{"compound": "NaLiTeCl6", "space_group": "P-31c", "method": "r2SCAN+rVV10", "computed direct band gap [eV]": 3.43, "computed E_gap with SO coupling [eV]": 3.05}
{"compound": "K2Np2VS6", "space_group": "C2/m", "method": "r2SCAN+rVV10", "computed direct band gap [eV]": 0.42, "computed E_gap with SO coupling [eV]": 0.37}